{"formula": "perovskite SrHfO3 with 1 Hf replaced by Mg and 2 Sr by La in a supercell of 8 formula units", "case": "most favorable arrangement found, cell and ions relaxed, space group P1, referred to pseudo-cubic axes a ≤ b ≤ c", "xc": "LDA", "remark": "the same calculation in PBEsol on the r2SCAN+rVV10 structure missed its lab check", "optical permittivity along a": 4.46, "optical permittivity along b": 4.53, "optical permittivity along c": 4.52}
{"formula": "dissociation of adsorbed CH3N into adsorbed CH3 and N on the Si/Ti-terminated Ti5Si3(0001) surface", "xc": "r²SCAN+rVV10//rev-vdW-DF2", "remark": "not checked against measurements; run without spin, with rev-vdW-DF2's change with spin added; the program warned about an electronic state", "reaction energy (each species adsorbed separately) [eV]": -1.44}
{"formula": "sinoite (disilicon dinitride oxide)", "case": "defect pair of a H interstitial and a P dopant on a Si site, charge -2, C1 symmetry, local vibrational mode: the 2nd highest of 2, a bend or wag of H across its bond to N", "xc": "RPBE at r²SCAN's lattice", "remark": "may depend on the cell's size and k-points", "harmonic wavenumber [cm-1]": 1349}
{"formula": "reaction MnF3(g) + e⁻ → MnF2⁺(g) + F(g) + 2e⁻", "xc": "PBE0-D3(BJ)//ωB97X-D3(BJ)", "remark": "not checked against measurements", "thermochemical threshold energy at 0 K [eV]": 14.17}
{"formula": "gaseous InCl2I", "case": "name: dichloroiodoindium", "xc": "PBE0-D3(BJ)//ωB97X-D3(BJ)", "remark": "not checked against measurements", "vertical ionization energy [eV]": 10.15, "adiabatic ionization energy [eV]": 9.68, "adiabatic electron affinity [eV]": 2.44}
{"formula": "alpha-Al2O3", "sg": "R-3c", "case": "interstitial W, charge +1, spin 1/2, about Ci symmetry, nucleus: O with 4 Al at 1.86 to 2.22 Å and 1 W at 2.13 Å, 2.13 Å from the atom with the most spin, mean of 2 alike", "xc": "PBEsol on HSE06 geometries", "isotropic ¹⁷O hyperfine coupling a [MHz]": -0.79, "axial ¹⁷O hyperfine coupling b (A∥ = a + 2b) [MHz]": -6.21, "quadrupole coupling eQVzz/h of ¹⁷O [MHz]": -1.47, "net spin on the atom (in its Voronoi cell) [electrons]": 0.053}
{"formula": "α-cristobalite SiO2(101) with 4.9 single silanols per nm²", "case": "surface O atom (bonded to Si, and to Hf of the adsorbate; 0.3 Å below the adsorbate-free surface's top heavy atom) beside the adsorbed product of the step O-Hf(C5H5)(NMe2)2* + H2S → O-Hf(C5H5)(NMe2)(SH)* + HNMe2 (earlier: HfCp(NMe2)3 binds at O-H and loses NMe2 as HNMe2), coverage 0.61 per nm²", "xc": "r²SCAN ΔSCF on r²SCAN+rVV10 geometries", "remark": "its lab check passed, but had no case like this; the product may have lower forms", "core-level O 1s binding energy (from the vacuum level of the adsorbate-free surface, calibrated to one measured line) [eV]": 536.70, "core-level O 1s binding-energy shift (relative to the substrate's own line) [eV]": -1.27, "initial-state part of the O 1s shift (relative to the substrate's own line) [eV]": -0.52, "final-state (screening) part of the O 1s shift (relative to the substrate's own line) [eV]": -0.75}
{"formula": "gas-phase reaction TiF(OH)3 → TiF(OH)2 + OH", "xc": "r²SCAN-D4//PBE0-D3(BJ)", "remark": "not checked against measurements", "bond dissociation enthalpy at 298 K [kJ/mol]": 458.4}